DFT (r2SCAN) predicts that CFO3RbSr (P-6m2, hexagonal) has a second-order elastic constant C11 of 91.7 GPa, a second-order elastic constant C12 of 34.2 GPa, a second-order elastic constant C13 of 23.4 GPa, a second-order elastic constant C33 of 100 GPa and a second-order elastic constant C44 of 16.7 GPa.
DFT (r2SCAN) predicts that CuMn2Se4 (Fd-3m) has a second-order elastic constant C11 of 94.1 GPa, a second-order elastic constant C12 of 60.5 GPa and a second-order elastic constant C44 of 31.8 GPa.